DFT results

Calculations on orthorhombic Cu₂ScSi (Cmcm, No. 63) with DFT-r2SCAN yield an incompressibility of 127 GPa.

Calculations on monoclinic AuFeY₄ (C2/c, No. 15) with DFT-r2SCAN yield an incompressibility of 48 GPa.

With DFT-r2SCAN, we obtain for trigonal Ga₂Mn₃NbC₂ (P3m1, No. 156) an incompressibility of 147 GPa.

Calculations on orthorhombic W₄Ta₃Ti (Immm, No. 71) with DFT-r2SCAN yield an incompressibility of 238 GPa.

Calculations on Ba5In4Te4Se7 (Imm2) with r2SCAN+rVV10 yield an incompressibility of 33 GPa.

Calculations on triclinic C₂₀H₃₀N₈O₈ (P1̄, No. 2) with r2SCAN+rVV10 yield an incompressibility of 12 GPa.

Calculations on tetragonal HgTh₂ (I4/mcm, No. 140) with DFT-r2SCAN yield an incompressibility of 74 GPa.

Calculations on V4GaSn (P4/mmm) with DFT-r2SCAN yield an incompressibility of 118 GPa.

With r2SCAN+rVV10, we obtain for rhombohedral ErKTe₂ (R3̄m, No. 166) an incompressibility of 33 GPa.

Calculations on tetragonal V₄TiZr (I4̄m2, No. 119) with DFT-r2SCAN yield an incompressibility of 113 GPa.

With DFT-r2SCAN, we obtain for PtGaAl4 (I41/amd) an incompressibility of 108 GPa.

Calculations on tetragonal MnNa₂Ge₂Se₆ (I4/mcm, No. 140) with r2SCAN+rVV10 yield an incompressibility of 22 GPa.

With r2SCAN+rVV10, we obtain for monoclinic Y₄Sb₂TeSe (P2/m, No. 10) an incompressibility of 70 GPa.

With DFT-r2SCAN, we obtain for full-Heusler Pd₂LiGe an incompressibility of 135 GPa.

With DFT-r2SCAN, we obtain for hexagonal Sr₅Ba (P6̄2m, No. 189) an incompressibility of 11 GPa.

With DFT-r2SCAN, we obtain for tetragonal Zn₃Ag₂Pd (P4/mmm, No. 123) an incompressibility of 118 GPa.